## 4H-silicon carbide, boron–chlorine defect pair (B_{C}–Cl_{C}), 4H, q = -2, C1 defect symmetry
r²SCAN results
⟨d(B–Si)⟩ over 4 Si neighbors of the defect B: 1.898 Å
total spin moment m_spin: 0 Bohr magnetons